{"compound": "MgBe2HgTe4", "space_group": "P-42m", "method": "HSE06 hybrid DFT", "formation energy per atom [eV atom⁻¹]": -0.52}
{"compound": "In3Sn2GeSb3", "space_group": "R3", "method": "vdW-DF3-opt1", "formation energy per atom [eV atom⁻¹]": 0.00}
{"compound": "K2NaLuF6", "space_group": "I4/m", "method": "SG4", "formation energy per atom [eV atom⁻¹]": -3.21}
{"compound": "La2OTeS", "space_group": "Ima2", "method": "r2SCAN+D3(BJ)", "remark": "doubtful: it includes the strain energy of another functional's geometry", "formation energy per atom [eV atom⁻¹]": -2.75}
{"compound": "BaSrIr2Ge6", "space_group": "Amm2", "method": "SOGGA11", "formation energy per atom [eV atom⁻¹]": -0.66}
{"compound": "ordered Li3Sb0.25As0.75", "space_group": "Pm-3m", "method": "PBEsol+D3", "formation energy per atom [eV atom⁻¹]": -0.71}
{"compound": "CaZnO2", "space_group": "Cmcm", "method": "MACE-MPA-0 (machine-learned potential)", "formation energy per atom [eV atom⁻¹]": -2.26}
{"compound": "Ti3InN", "space_group": "Pmmm", "method": "WC", "formation energy per atom [eV atom⁻¹]": -1.09}